Computed values

Task: estimate the DFT-HSE06 result for a (110)-oriented surface of BaVS₃ (C222₁) (film thickness 5.7 Å).
Answer: magnetic moment 0.20 μ_B/atom

Q: What does DFT-PBEsol give for a (010)-oriented surface of Ba₃IrO₆ (C2/m) (film thickness 6.0 Å) (remark: not the ground state)?
A: The magnetic moment is 0.30 μ_B/atom.

Task: estimate the DFT-PBEsol result for NdAlH6 (R-3m).
Answer: magnetic moment 0.38 μ_B/atom

Q: What does DFT-HSE06 give for Ni₇Cu₂ (P3̄1m)?
A: The magnetic moment is 0.60 μ_B/atom.

Q: What does DFT-r2SCAN give for a (001)-oriented surface of FePt₂ (I4/mmm) (film thickness 11.3 Å)?
A: The magnetic moment is 1.33 μ_B/atom.

Q: What does DFT-r2SCAN give for a (001)-oriented surface of MnAu₂Sn₆ (Immm) (film thickness 14.3 Å)?
A: The magnetic moment is 0.30 μ_B/atom.

Q: What does HISS give for the (001) surface of Mn2Ni4Zn3 (C2/m) (7.4 Å film)?
A: The magnetic moment is 1.15 μ_B/atom.

Task: estimate the DFT-r2SCAN result for HfTaMnAu₉ (I4/mmm) (remark: doubtful).
Answer: magnetic moment 0.54 μ_B/atom

Task: estimate the DFT-HSE06 result for a sheet of MoVSe2Te2 (Pm) (2 layers).
Answer: magnetic moment 0.17 μ_B/atom

Q: What does DFT-r2SCAN give for a (110) film of MoCr (about 10 Å thick, with Fe for the outermost Cr) (remark: doubtful)?
A: The magnetic moment is 0.47 μ_B/atom.

Task: estimate the DFT-r2SCAN result for CePd₂In (P6₃/mmc).
Answer: magnetic moment 0.23 μ_B/atom

Q: What does DFT (LDA) give for a (0001) film of FeCo4 (about 8 Å thick ({111} on the underlying cubic axes), with Pt for the outermost Co)?
A: The magnetic moment is 1.51 μ_B/atom.

Task: estimate the DFT-r2SCAN result for Mn3B2 (P4/mbm).
Answer: magnetic moment 1.07 μ_B/atom

Q: What does DFT-r2SCAN give for a (001)-oriented surface of CrIrCo₂ (Cmcm) (film thickness 6.0 Å) (remark: doubtful)?
A: The magnetic moment is 1.02 μ_B/atom.

Q: What does BEEF-vdW give for a (110) slab of Fe₂Ge (film thickness ~11 Å)?
A: The magnetic moment is 1.53 μ_B/atom.

Q: What does HSEsol give for a (010)-oriented surface of cotunnite-type MnF₂ (Pnma) (film thickness 10.5 Å) (remark: not the ground state)?
A: The magnetic moment is 1.67 μ_B/atom.

Q: What does DFT-r2SCAN give for Co2Fe2PdPtNi2 (P2/m)?
A: The magnetic moment is 1.54 μ_B/atom.

Task: estimate the rVV10 result for a nanosheet of Hf₂VSnS₈ (P2/m) (1L).
Answer: magnetic moment 0.08 μ_B/atom

Q: What does DFT-r2SCAN give for a (110)-oriented surface of Pt₅Ni₄ (I4/mmm) (film thickness 17.0 Å)?
A: The magnetic moment is 0.62 μ_B/atom.

Q: What does rVV10 give for a nanosheet of Ag₂MoBr₆ (R3̄) (1L)?
A: The magnetic moment is 0.22 μ_B/atom.

Q: What does r2SCAN+rVV10 give for MnNi2 (I41/amd)?
A: The magnetic moment is 1.62 μ_B/atom.

Task: estimate the DFT-r2SCAN result for a (010) slab of Mn₃Fe₂Co (roughly 8 angstroms thick, using the ordered phase's crystallographic axes, outermost manganese atoms replaced by platinum) (remark: doubtful: the cells may be in different spin or electronic states, so their differences needn't come from the stated change).
Answer: magnetic moment 2.28 μ_B/atom

Task: estimate the rVV10 result for HfVSe₃Te (Cm).
Answer: magnetic moment 0.21 μ_B/atom

Task: estimate the DFT-HSE06 result for a (110) slab of Ta₈Zn (about 14 Å thick, with titanium in place of the outermost tantalum).
Answer: magnetic moment 0.70 μ_B/atom

Q: What does DFT-PBEsol give for PrCd₂ (P6/mmm)?
A: The magnetic moment is 0.87 μ_B/atom.

Q: What does DFT-PBEsol give for a (110)-oriented surface of FeCo₄Ga₅ (P4/mmm) (film thickness 8.0 Å)?
A: The magnetic moment is 0.22 μ_B/atom.

Task: estimate the DFT-r2SCAN result for a (100)-oriented surface of Ta₅Co (C2/m) (film thickness 4.8 Å).
Answer: magnetic moment 0.36 μ_B/atom

Task: estimate the r2SCAN+rVV10 result for a (112̄0)-oriented surface of CsFeGaF₆ (P312) (film thickness 10.8 Å).
Answer: magnetic moment 0.44 μ_B/atom

Task: estimate the mBEEF result for Sc₈MnFeAl₆ (I4/mmm).
Answer: magnetic moment 0.26 μ_B/atom

Q: What does DFT (LDA) give for a (112̄0)-oriented surface of Cr₄ZnC₂P (P6̄m2) (film thickness 4.3 Å)?
A: The magnetic moment is 0.27 μ_B/atom.

Task: estimate the DFT-r2SCAN result for MnNi₃Zn₂ (P3̄m1).
Answer: magnetic moment 0.87 μ_B/atom

Task: estimate the HSE12 result for TbIrSi₃ (I4mm).
Answer: magnetic moment 1.20 μ_B/atom